DFT results

r2SCAN on r2SCAN+rVV10 geometries run on Ru(0001) with one hcp-bound O atom per four top-layer Ru atoms (2×2 periodicity), surface Ru atom (bonded to 9 Ru, and to F of the adsorbate; 1.2 Å below the adsorbate-free surface's top heavy atom; one of 3 alike) beside reacted SF6 (split into F3S (with no bond to the surface) and 3 × F (on Ru)), 0.99 nm⁻² coverage (remark: other products may be lower) finished: ground-state QTAIM charge of Ru = 0.24 e, Bader charge of Ru with the core hole (hole charge included) = -0.08 e, CLS_max − CLS_min for Ru 3d5/2 over like atoms (initial state) = 0.20 eV